First-principles data

compound; symmetry; case; method; remark; result; measured
Ti2V2W3; R-3m; -; SOGGA; -; density of states within about 0.4 eV of the Fermi level 1.324 states/eV per atom; -
Sr2AgCu3P4; P-4m2; -; r2SCAN; -; "lattice constant a 4.224 Å; lattice constant c 9.885 Å"; -
gunningite (H2ZnSO5); -; neutral Zn_{S}, 36-atom simulation cell; optB88-vdW; -; "net spin moment of the cell 4 μB; largest spin moment on one atom 0.891 μB"; -
SrIr2Ge2; I4/mmm; Pt_{Ir}, 1-in-10 replacement; AM05; doubtful: it includes the strain energy of another functional's geometry; substitution energy -0.2 eV; -
Ba3Si6N2O12; P-3; C_{N}, 1-in-4 replacement; WC; -; "net spin moment of the cell 1 μB; largest spin moment on one atom 0.672 μB"; -
Ga2Al2BAs5; R3m; (11-20) surface, 7.8 Å film; r2SCAN; -; surface energy 0.6 J/m²; -
BaCrO4; Cmcm; -; r2SCAN+rVV10; -; calculated band gap 2.9 eV; BaCrO4 (Pnma): band gap = 2.63 eV
TaWMoSi6; I4mm; -; MS-B86bl; -; density of states within about 0.2 eV of the Fermi level 0.192 states/eV per atom; -
GaVO4; C2/m; -; HISS; -; calculated band gap 4.5 eV; -
sodium peroxide (NaO); Immm; (010) slab, film 19.4 angstroms in thickness; LDA; -; calculated band gap 1.4 eV; -
ordered LaCuGe0.5Sn0.5; P-6m2; -; HSE06; doubtful: it includes the strain energy of another functional's geometry; formation energy -0.7 eV per atom; -
Fr3LuF6; I4/m; neutral Fr vacancy (6-fold site), 30-atom cell; N12; -; "net spin moment of the cell 1 μB; largest spin moment on one atom 0.054 μB"; -